Compound; Space group; Case; Functional; Result
AlGe2AsO8; Immm; temperature: 300, grain: 20; DFT-r2SCAN; c-axis phonon thermal conductivity κ_ph at T = 300 K (Boltzmann transport equation, r²SCAN meta-GGA) 39.42 W/m·K
B3 BeTe; -; temperature: 300; DFT-r2SCAN; "c-axis phonon thermal conductivity κ_ph at T = 300 K (Boltzmann transport equation, r²SCAN meta-GGA) 77.73 W/m·K; r2SCAN gain in phonon thermal conductivity at 300 K with all elements monoisotopic 98.0 %"